Calculated properties

MgRuGa [Amm2], (100) surface, 10.5 Å film by HSE06 → E_vac − EF 4.24 eV
BiYO2I2 [P4mm], freestanding sheet, 3 layers by HSE06+D3 → calculated lowest direct bandgap 2.498 eV
Sc3CoZn2 [P4/mmm] by r2SCAN → lowest zone-centre optic mode frequency (negative when imaginary) 105.0 cm-1
Zn6S3Se2Te [Cm], neutral Te-on-Se antisite (site 1 of 2), 36-atom cell by r²SCAN0+SOC → calculated largest gap near EF 2.821 eV, calculated occupied-unoccupied gap 2.821 eV